Q: What does ωB97X-D3(BJ) give for gaseous Zn(OAc)2⁻ (doublet, anion of: bis(acetato)zinc)?
A: The ZPE is 2.749 eV.

Task: estimate the a collision-limit estimate on ωB97M(2)//PBE0-D3(BJ) result for the gas-phase reaction SnMe3(OtBu) → SnMe3 + OtBu (remark: not checked against measurements).
Answer: log10 k_∞ (s⁻¹), upper bound, 200 °C -20.1, log10 k_∞ (s⁻¹), upper bound, 300 °C -13.2 and log10 k_∞ (s⁻¹), upper bound, 400 °C -8.4